First-principles data

YBi3 (space group No. 25) was studied in r²SCAN+rVV10, where its reflectance (450 nm) equals 61 %, its reflectance (550 nm) equals 59 %, its reflectance (633 nm) equals 61 % and its reflectance (650 nm) equals 61 %.
Within r²SCAN, La2Pt2Ga (space group No. 15) is found to have a reflectance (450 nm) of 42 %, a reflectance (550 nm) of 51 %, a reflectance (633 nm) of 60 % and a reflectance (650 nm) of 60 %.
Within r²SCAN, BaAgIn2Ga (space group No. 107) is found to have a reflectance (450 nm) of 57 %, a reflectance (550 nm) of 56 %, a reflectance (633 nm) of 61 % and a reflectance (650 nm) of 62 %.
AgGe4Te5 (space group No. 139) was studied in r²SCAN+rVV10, where its reflectance (450 nm) equals 77 %, its reflectance (550 nm) equals 74 %, its reflectance (633 nm) equals 77 % and its reflectance (650 nm) equals 77 %.
Within r²SCAN, PaFe3B (space group No. 221) is found to have a reflectance (450 nm) of 55 %, a reflectance (550 nm) of 51 %, a reflectance (633 nm) of 52 % and a reflectance (650 nm) of 53 %.
Within r²SCAN, TaNi6Zn (space group No. 187) is found to have a reflectance (450 nm) of 57 %, a reflectance (550 nm) of 59 %, a reflectance (633 nm) of 63 % and a reflectance (650 nm) of 63 %.
CaRh4Si3 (space group No. 123) was studied in r²SCAN, where its reflectance (450 nm) equals 47 %, its reflectance (550 nm) equals 56 %, its reflectance (633 nm) equals 54 % and its reflectance (650 nm) equals 53 %.
Mg2ZrTi (space group No. 99) was studied in r²SCAN, where its reflectance (450 nm) equals 65 %, its reflectance (550 nm) equals 63 %, its reflectance (633 nm) equals 63 % and its reflectance (650 nm) equals 63 %.
Within r²SCAN, LaCuGaGe2 (space group No. 119) is found to have a reflectance (450 nm) of 57 %, a reflectance (550 nm) of 55 %, a reflectance (633 nm) of 59 % and a reflectance (650 nm) of 59 %.
V5CrMn4 (space group No. 123) was studied in r²SCAN, where its reflectance (450 nm) equals 51 %, its reflectance (550 nm) equals 48 %, its reflectance (633 nm) equals 47 % and its reflectance (650 nm) equals 48 %.
Within r²SCAN, Ni3Al9Si (space group P63/mmc) is found to have a reflectance (450 nm) of 71 %, a reflectance (550 nm) of 73 %, a reflectance (633 nm) of 73 % and a reflectance (650 nm) of 73 %.
Mg5ZrZn6 (space group No. 65) was studied in r²SCAN, where its reflectance (450 nm) equals 65 %, its reflectance (550 nm) equals 66 %, its reflectance (633 nm) equals 68 % and its reflectance (650 nm) equals 68 %.
YMg3Pt12 (space group No. 123) was studied in r²SCAN, where its reflectance (450 nm) equals 65 %, its reflectance (550 nm) equals 64 %, its reflectance (633 nm) equals 56 % and its reflectance (650 nm) equals 55 %.
Within r²SCAN, Sc3CoRu2Ga3 (space group No. 189) is found to have a reflectance (450 nm) of 52 %, a reflectance (550 nm) of 53 %, a reflectance (633 nm) of 53 % and a reflectance (650 nm) of 55 %.
Within r²SCAN, MgVGe (space group No. 129) is found to have a reflectance (450 nm) of 46 %, a reflectance (550 nm) of 46 %, a reflectance (633 nm) of 48 % and a reflectance (650 nm) of 49 %.
Within r²SCAN, TaPt5 (space group No. 65) is found to have a reflectance (450 nm) of 63 %, a reflectance (550 nm) of 58 %, a reflectance (633 nm) of 62 % and a reflectance (650 nm) of 61 %.
BaLa2Ag2In2 (space group No. 166) was studied in r²SCAN, where its reflectance (450 nm) equals 51 %, its reflectance (550 nm) equals 54 %, its reflectance (633 nm) equals 55 % and its reflectance (650 nm) equals 56 %.
Within r²SCAN, ScAu5 (space group No. 189) is found to have a reflectance (450 nm) of 45 %, a reflectance (550 nm) of 46 %, a reflectance (633 nm) of 47 % and a reflectance (650 nm) of 48 %.
Sr2Zn4InSi3 (space group No. 115) was studied in r²SCAN, where its reflectance (450 nm) equals 54 %, its reflectance (550 nm) equals 48 %, its reflectance (633 nm) equals 48 % and its reflectance (650 nm) equals 47 %.
Within r²SCAN, MnNi2Pt (space group No. 123) is found to have a reflectance (450 nm) of 62 %, a reflectance (550 nm) of 61 %, a reflectance (633 nm) of 51 % and a reflectance (650 nm) of 50 %.
MgAgGa6 (space group No. 65) was studied in r²SCAN, where its reflectance (450 nm) equals 88 %, its reflectance (550 nm) equals 89 %, its reflectance (633 nm) equals 90 % and its reflectance (650 nm) equals 90 %.
Within r²SCAN, SrAg3Au8 (space group No. 160) is found to have a reflectance (450 nm) of 53 %, a reflectance (550 nm) of 55 %, a reflectance (633 nm) of 69 % and a reflectance (650 nm) of 71 %.
Sr2AuSi (space group P21/m) was studied in r²SCAN, where its reflectance (450 nm) equals 34 %, its reflectance (550 nm) equals 41 %, its reflectance (633 nm) equals 52 % and its reflectance (650 nm) equals 54 %.
CeNi (space group No. 63) was studied in r²SCAN, where its reflectance (450 nm) equals 55 %, its reflectance (550 nm) equals 54 %, its reflectance (633 nm) equals 57 % and its reflectance (650 nm) equals 57 %.